{"formula": "rhombohedral cesium lead trifluoride", "xc": "r2SCAN meta-GGA", "density [g/cm³]": 5.97, "E_compound − E_competing phases [meV per atom]": -15, "cohesion energy [eV per atom]": 3.93, "lab value": "CsPbF3 (Pm-3m): density = 6 g/cm³"}
{"formula": "trigonal Bi2Li3Tb", "sg": "P-3m1, No. 164", "xc": "r2SCAN meta-GGA", "density [g/cm³]": 7.28, "electronic density of states at the Fermi level N(EF) [per eV per atom]": 0.02}
{"formula": "hexagonal PTc", "sg": "P-6m2, No. 187", "xc": "DFT (PBEsol)", "density [g/cm³]": 7.78, "electronic density of states at the Fermi level N(EF) [per eV per atom]": 0.49}
{"formula": "chalcopyrite zinc silicon diphosphide", "sg": "I-42d, No. 122", "xc": "r2SCAN meta-GGA", "density [g/cm³]": 3.42, "lab value": "density = 3.39 g/cm³ (X-ray)"}
{"formula": "HfBr2", "sg": "P-3m1", "xc": "rev-vdW-DF2", "density [g/cm³]": 7.78, "electronic density of states at the Fermi level N(EF) [per eV per atom]": 0.36}
{"formula": "rhombohedral Re (rhenium)", "sg": "R-3m, No. 166", "xc": "r2SCAN meta-GGA", "density [g/cm³]": 21.03, "cohesion energy [eV per atom]": 7.53, "electronic density of states at the Fermi level N(EF) [per eV per atom]": 0.619, "lab value": "Re (P63/mmc): density = 21.02 g/cm³ (given as specific gravity), cohesive energy = 8.1 eV per atom"}
{"formula": "tetragonal PPdZr4", "sg": "P4/mcc, No. 124", "xc": "r2SCAN meta-GGA", "density [g/cm³]": 7.18, "E_compound − E_competing phases [meV per atom]": 67, "cohesion energy [eV per atom]": 5.83, "electronic density of states at the Fermi level N(EF) [per eV per atom]": 0.84}
{"formula": "triclinic Tl4V2O7·2H2O", "sg": "P-1, No. 2", "xc": "r²SCAN+rVV10", "density [g/cm³]": 6.07, "cohesion energy [eV per atom]": 4.44}